Computed values

Task: estimate the r²SCAN+rVV10 result for CaTi2O4(001) deposited on BaSnO3(100).
Answer: shortest distance across 2.19 Å and interface dipole -0.24 eV

Q: What does r²SCAN+rVV10 give for Fd-3m Bi2Ir2O7(100) on I-43d Bi4Ge3O12(100)?
A: The shortest distance across is 1.73 Å and the interface dipole is -0.09 eV.

Task: estimate the r²SCAN+rVV10 result for Pnma NiGe(001) on Fm-3m Li2Se(111).
Answer: shortest distance across 2.54 Å and interface dipole 1.47 eV

Q: What does r²SCAN+rVV10 give for In(101) deposited on CaS(100)?
A: The shortest distance across is 2.94 Å and the interface dipole is 1.01 eV.

Task: estimate the r²SCAN+rVV10 result for Zr3GeO8(101) deposited on SrSi6N8(110).
Answer: shortest distance across 1.67 Å

Q: What does r²SCAN+rVV10 give for PtCoO2(01-12) deposited on HfS2(0001)?
A: The shortest distance across is 2.45 Å and the interface dipole is -0.24 eV.

Task: estimate the r²SCAN+rVV10 result for Ta4N5(001) deposited on Lu2Ti2O7(100).
Answer: shortest distance across 1.91 Å and interface dipole -3.11 eV

Q: What does r²SCAN+rVV10 give for LaCd(111) deposited on CaCO3(10-14)?
A: The shortest distance across is 2.51 Å and the interface dipole is 0.23 eV.

Q: What does r²SCAN+rVV10 give for TaN(11-20) (P-6m2) deposited on ScAlN2(100) [wurtzite (11-20)]?
A: The shortest distance across is 2.05 Å and the interface dipole is 0.09 eV.

Task: estimate the r²SCAN+rVV10 result for LaRh2(100) deposited on BaSrTi2O6(110) [perovskite (100)].
Answer: shortest distance across 2.09 Å and interface dipole -0.19 eV

Q: What does r²SCAN+rVV10 give for Hf3AlN(010) deposited on BaS(100)?
A: The shortest distance across is 2.59 Å and the interface dipole is 2.18 eV.

Q: What does r²SCAN+rVV10 give for Nb3Pt(111) deposited on hexagonal ZnS(0001)A [4H polytype]?
A: The shortest distance across is 2.36 Å and the interface dipole is -0.58 eV.

Task: estimate the r²SCAN+rVV10 result for MgAg(110) deposited on AlInN2(100) [wurtzite (11-20)].
Answer: shortest distance across 2.00 Å and interface dipole -0.33 eV

Q: What does r²SCAN+rVV10 give for Ru(10-11) deposited on BaB2O4(11-20)?
A: The shortest distance across is 2.07 Å and the interface dipole is 2.16 eV.

Task: estimate the r²SCAN+rVV10 result for Fm-3m ThSe(100) on Pm-3m ScF3(100).
Answer: shortest distance across 2.32 Å and interface dipole -1.35 eV

Task: estimate the r²SCAN+rVV10 result for rhombohedral LaAlO3(01-12) deposited on Ba3GeO(010).
Answer: shortest distance across 1.82 Å